| crystal | system | method | remark | result |
|---|---|---|---|---|
| H-containing amorphous SiOCN (11 at.% H, simulated as Si40O40N18C10H14) | reaction Si-N + CH3OH → Si-OCH3 + H-N of one molecule with one Si-N bond, single bond of length 1.74 Å chosen for a low saddle-point energy, nearest neighbours 1 O and 3 N for the attacked Si and 3 Si for the leaving N, angles to the bond at the latter 110° and 115° | r2SCAN+rVV10 | the glass is a bond-switching model; the attacked bond doesn't fully break | ΔE_ZPE at the TS (vs. free gas + empty glass) -0.07 eV; ZPE correction to the reaction energy (from the gas-phase molecule and pristine glass) 0.06 eV |
| H-containing amorphous SiBCN (8 at.% H, simulated as Si28B24N54C8H10) | reaction B-N + CH3OH → B-OCH3 + H-N of one molecule with one B-N bond, at one representative 1.43 Å bond, attacked B coordinated to 2 N and 1 C, leaving N coordinated to 2 B and 1 Si at 107° and 120° to that bond | r2SCAN+rVV10 | the glass is a bond-switching model; other bonds change too; this glass's gap and easiest reactions may be those of defects; the highest of 2 saddles; the H passes by way of another atom; the attacked bond doesn't fully break | ΔE_ZPE at the TS (vs. free gas + empty glass) -0.01 eV |
| vitreous GeSe | reaction Ge-Se + HF → Ge-F + H-Se of one molecule with one Ge-Se bond, for one 2.55 Å Ge–Se bond chosen for its low-energy transition state, attacked Ge coordinated by 2 Se, leaving Se by 2 Ge, Ge–Se–Ge angle 107° | r2SCAN+rVV10 | a learned potential made the glass; the attacked bond doesn't fully break | ΔE_ZPE at the TS (vs. free gas + empty glass) -0.07 eV; ZPE correction to the reaction energy (from the gas-phase molecule and pristine glass) -0.01 eV |
| amorphous Zn2SiO4 | reaction Si-O + CH3OH → Si-OCH3 + H-O of one molecule with one Si-O bond, at one 1.58 Å bond picked for a low transition state, with the attacked Si bonded to 4 O, and the leaving O to 1 Si and 1 Zn at an angle of 136° to the bond | r2SCAN+rVV10 | a learned potential made the glass; other bonds change too; rough, as the saddle's unstable mode wasn't resolved; the attacked bond doesn't fully break; a higher saddle may lie on the way; counted from a lower form of the glass | ΔE_ZPE at the TS (vs. free gas + empty glass) 0.05 eV |